Crystal	System	Functional	Remark	Result
α-quartz SiO2(0001) with 9.7 geminal silanols per nm² after 9.7 OH per nm² were exchanged for Cl	one impact of a neutral 25 eV Ar atom, incident along the normal, aimed at a point 0.1 Å from the highest Si atom, on a line that passes 1.31 Å from Cl 1.5 Å above the top and 0.10 Å from Si at the top, slab at 0 K, depths below the host's highest atom, negative above it	r²SCAN molecular dynamics	one trajectory, not a mean	kinetic energy of the projectile (at 36.6 fs) 7.22 eV; kinetic energy of the projectile (at 50.6 fs) 4.41 eV; kinetic energy of the projectile (at 65.7 fs) 3.18 eV; kinetic energy of the projectile (at 83.2 fs) 2.57 eV; kinetic energy of the projectile (at 101.2 fs) 2.82 eV
clean (110)-oriented molybdenum surface	one impact of a neutral 50 eV Ar atom, incident at 55° from the normal, on a line that passes 1.28 Å from Mo at the top and 1.59 Å from Mo at the top, slab at 0 K, depths below the host's highest atom, negative above it	r²SCAN molecular dynamics	one trajectory, not a mean	kinetic energy of the projectile (at 0.8 fs) 50.00 eV; kinetic energy of the projectile (at 5 fs) 50.01 eV; kinetic energy of the projectile (at 9.2 fs) 49.99 eV; kinetic energy of the projectile (at 13.4 fs) 49.88 eV; kinetic energy of the projectile (at 17.6 fs) 49.59 eV; kinetic energy of the projectile (at 21.8 fs) 49.11 eV
Si(100)-(2×1), with one Cl on each dimer atom	one impact of a neutral 75 eV Ar atom, incident along the normal, aimed at a point 0.1 Å from the middle of the widest gap between the top atoms, on a line that passes 1.90 Å from Si 1.2 Å below the top and 0.15 Å from Si 2.5 Å below the top, slab at 0 K, depths below the host's highest atom, negative above it	r²SCAN molecular dynamics	one trajectory, not a mean	kinetic energy of the projectile (at 523.4 fs) 0.07 eV
hydroxylated monoclinic HfO2(-111), with 2.3 terminal OH and 2.3 bridging OH per nm², after adding 3.1 HF per nm²	one impact of a neutral 25 eV Ar atom, incident along the normal, on a line that passes 0.31 Å from Hf 2.1 Å below the top and 1.68 Å from O 1.6 Å below the top, slab at 0 K, depths below the host's highest atom, negative above it	r²SCAN molecular dynamics	one trajectory, not a mean	kinetic energy of the projectile (at 1.2 fs) 25.03 eV; kinetic energy of the projectile (at 7.1 fs) 25.07 eV; kinetic energy of the projectile (at 13 fs) 25.05 eV; kinetic energy of the projectile (at 18.9 fs) 24.27 eV; kinetic energy of the projectile (at 26.1 fs) 13.10 eV; kinetic energy of the projectile (at 30.1 fs) 1.23 eV
reconstructed bare β-Si3N4(0001)	one impact of a neutral 35 eV Ar atom, incident along the normal, on a line that passes 1.78 Å from N 0.8 Å below the top and 0.46 Å from Si 1.9 Å below the top, slab at 0 K, depths below the host's highest atom, negative above it	r²SCAN molecular dynamics	one trajectory, not a mean	kinetic energy of the projectile (at 1 fs) 35.03 eV; kinetic energy of the projectile (at 6 fs) 34.89 eV; kinetic energy of the projectile (at 11 fs) 33.93 eV; kinetic energy of the projectile (at 16.2 fs) 30.35 eV; kinetic energy of the projectile (at 21.9 fs) 18.39 eV; kinetic energy of the projectile (at 24.9 fs) 9.05 eV